DFT results

[transition-state theory on optB88-vdW//r2SCAN+rVV10] amorphous SiO2 with 4.1 Si-CH3 per nm², reaction MoOCl4 → MoOCl4* (with its Mo=O added across a bond of the surface's Si, which opens), 1.45 nm² cell, gas at 10 Pa (remark: r2SCAN+rVV10 missed its lab check on sticking probabilities; an unconfirmed saddle; may include the release of crowding strain; one patch of a glass that a learned potential made; the slab may have a lower form; with estimated vibrations): Arrhenius activation energy of the reaction from the adsorbed state at 250 °C = 1.43 eV, log10 of the surface reaction rate constant relative to the adsorbed state, k in s⁻¹, T = 250 °C = -1.1, log10 of the reverse rate constant in s⁻¹ at 250 °C = 8.0, base-10 logarithm of the per-site forward rate in s⁻¹ at 250 °C, assuming no reverse reaction = -6.9
[HSE06 ΔSCF on r2SCAN+rVV10 geometries] a-InGaZnO4 (6.9 OH/nm²), surface Ga atom (bonded to 3 O, and to O of the adsorbate; 1.1 Å below the adsorbate-free surface's top heavy atom) beside the adsorbed product of the step O-GaMe2* + H2O → O-GaMe(OH)* + CH4 (earlier: GaMe3 binds at O-H and loses Me as CH4), coverage 0.86 per nm² (remark: its lab check passed, but had no case like this; one small patch, and a learned potential made the glass; the surface is metastable, as it has a lower form; its calibration, in a metal, may not carry over; the product may have lower forms): Ga 2p3/2 core-electron binding energy (CEBE) from the adsorbate-free substrate's vacuum level on a scale anchored to one measured line = 1122.68 eV
[r2SCAN on r2SCAN+rVV10 geometries] a-HfO2 (6.7 OH/nm²), C atom (bonded to 2 H, N and C; one of 2 alike) of intact adsorbed trimethyl(pyrrolidino)silane, coverage 0.84 per nm² (remark: one small patch, and a learned potential made the glass): Bader atomic charge q(C) in the electronic ground state = 0.31 e, final-state Bader charge of C, including the core-hole charge = -0.79 e, core-hole-induced increase in the adsorbate's Bader electron count (overestimates CT) = 0.11, max–min spread in initial-state C 1s chemical shifts among like atoms = 0.27 eV
[transition-state theory on r2SCAN+rVV10] (0001)-oriented Ru surface carrying 25% of a monolayer of O in hcp hollows with 2×2 ordering, reaction MeOH → OMe* + H* (dissociative adsorption), 1.01 nm² cell (remark: this method missed its lab check on barriers): log10 of the surface reaction rate constant in s⁻¹, starting from the adsorbed state, at 100 °C = 4.5, log10 of the surface reaction rate constant in s⁻¹, starting from the adsorbed state, at 200 °C = 6.3, log10 of the surface reaction rate constant in s⁻¹, starting from the adsorbed state, at 300 °C = 7.5, log10 of the surface reaction rate constant in s⁻¹, starting from the adsorbed state, at 400 °C = 8.3